DFT results

Within PBEsol, a neutral C-site vacancy (next to 1 Mo, 2 Nb and 3 Ta) in monoclinic Ta<sub>4</sub>NbMo<sub>2</sub>C<sub>7</sub> [Cm, #8] (42-atom cell, from the pure elements) is found to have an energy of formation of 0.2 eV.

Within mBEEF, the neutral Se self-interstitial in monoclinic Hg<sub>6</sub>SSe<sub>5</sub> [Cm, #8] (24-atom cell, from the pure elements) (remark: doubtful: it includes the strain energy of another functional's geometry) is found to have an energy of formation of 1.5 eV.

Within r2SCAN, a neutral P antisite on the Ag site in monoclinic K<sub>4</sub>AgAuP<sub>2</sub> [C2/m, #12] (32-atom cell, from the pure elements) is found to have an energy of formation of 0.8 eV.

The neutral Al self-interstitial in cubic aluminium trifluoride (AlF<sub>3</sub>) [Pm-3m, #221] (64-atom cell, Al-rich) was studied in r2SCAN, where its energy of formation equals 7.7 eV.

Within PBEsol, a neutral Mo antisite on the Hf site in monoclinic Hf<sub>2</sub>Mo<sub>4</sub>CN<sub>5</sub> [C2, #5] (36-atom cell, from the pure elements) is found to have an energy of formation of 1.5 eV.

Within PET-OMat-S (machine-learned potential), a neutral P-site vacancy (next to 1 P and 4 Re) in triclinic Re<sub>3</sub>P<sub>4</sub> [P-1, #2] (35-atom cell, Re-rich) is found to have an energy of formation of 2.3 eV.

A neutral N-site vacancy (site 2 of 3) in hexagonal ZrNb<sub>2</sub>N<sub>3</sub> [P-6m2, #187] (48-atom cell, from the pure elements) was studied in HSE06 (remark: doubtful: it includes the strain energy of another functional's geometry), where its energy of formation equals 3.2 eV.

A neutral As-site vacancy in monoclinic H<sub>2</sub>MnAsO<sub>5</sub> [C2/c, #15] (36-atom cell, from the pure elements) was studied in SCAN+rVV10 (remark: not the ground state; doubtful: it includes the strain energy of another functional's geometry), where its energy of formation equals 9.4 eV.

A neutral Ge vacancy in FeNi2GeO6 [R3] (40-atom cell, from the pure elements) was studied in HSE06 (remark: doubtful: it includes the strain energy of another functional's geometry), where its energy of formation equals 8.4 eV.

A neutral In-site vacancy in tetragonal CuIn [I4/m, #87] (24-atom cell, In-rich) was studied in r2SCAN+SOC (remark: doubtful: it includes the strain energy of another functional's geometry), where its energy of formation equals 1.3 eV.

A neutral Te-site vacancy (site 3 of 4) in orthorhombic Mo<sub>2</sub>VReTe<sub>8</sub> [Imm2, #44] (24-atom cell, from the pure elements) was studied in SCAN+rVV10 (remark: doubtful: it includes the strain energy of another functional's geometry), where its energy of formation equals 3.0 eV.

Within HSE06, a neutral Pd antisite on the Pt site in orthorhombic PtPd<sub>4</sub>Cu<sub>3</sub> [Pmma, #51] (32-atom cell, from the pure elements) (remark: doubtful: it includes the strain energy of another functional's geometry) is found to have an energy of formation of 0.1 eV.

Within HSE06, a neutral Ni-site vacancy (next to 5 Fe, 4 Ni and 3 Rh) in triclinic Fe<sub>4</sub>Rh<sub>4</sub>Ni<sub>5</sub> [P-1, #2] (26-atom cell, from the pure elements) (remark: doubtful: it includes the strain energy of another functional's geometry) is found to have an energy of formation of 1.7 eV.

Within r2SCAN, a neutral Ga-site vacancy in rhombohedral GaAl<sub>5</sub>P<sub>6</sub> [R3, #146] (48-atom cell, from the pure elements) is found to have an energy of formation of 4.9 eV.

Within r2SCAN, a neutral Sc-site vacancy (14-fold site) in rhombohedral MgSc<sub>4</sub>RuGa<sub>2</sub> [R-3m, #166] (32-atom cell, from the pure elements) is found to have an energy of formation of 2.6 eV.

A neutral Sr-site vacancy in rhombohedral Sr<sub>2</sub>Pd<sub>3</sub>Ge [R-3m, #166] (24-atom cell, from the pure elements) was studied in HSE06 (remark: doubtful: it includes the strain energy of another functional's geometry), where its energy of formation equals 0.5 eV.